Simulation summary

r²SCANh predicts that SnTi₃S₈ (tin titanium sulfide) (P-4) has a calculated energy gap of 2.20 eV. DFT (PBE) predicts that o-hafnium(IV) oxide (Pca2₁) (+0.75% biaxial strain parallel to (001)) has a mh* (harmonic average over directions) of 1.892 m_e, an E_strain of 1.499 meV/atom and an average in-plane stress (σxx + σyy)/2 (tensile > 0) of 3.106 GPa. PBE0 predicts that MoWSe₃Te (P3m1) ([11-20] axis strained by -2.25%, remaining dimensions unchanged) has a calculated direct gap Eg,dir of 2.013 eV. DFT (PBEsol) gives AlGaNP (P3m1) a unit cell dimension a of 3.500 Å, a cell length c of 5.819 Å, a D_calc of 3.811 g/cm3 and a mean nearest-neighbor separation of 2.035 Å. optB88-vdW gives SnGe (tin germanide) (F-43m) (remark: without LO-TO splitting) a highest optical phonon frequency at Γ of 218 cm⁻¹. DFT (r2SCAN) predicts that PtPd₂NiSi₄ (platinum palladium nickel silicide) (Pm) (biaxially strained by +2% in the (001) plane, cell otherwise fixed) has a DOS near EF (about ±0.2 eV) of 0.251 states/eV per atom. PET-OMAD-S (machine-learned potential) gives In7PAs3Sb3 (Imm2) (-2% biaxial strain in the (001) plane) a cell volume per atom of 29.9 Å³ per atom. PET-OMat-S (machine-learned potential) predicts that Ga₃P₂As (Imm2) (with the lattice vectors of In₃P₂As) has a modulus of rigidity (Hill average) of 31.41 GPa, a VRH Young's modulus of 58.68 GPa, a Poisson's ratio (Voigt–Reuss–Hill average) of -0.066, a vL (polycrystal) of 4.119 km s⁻¹, an isotropic aggregate VS of 3.001 km s⁻¹ and a Debye temperature (elastic) of 319.6 K.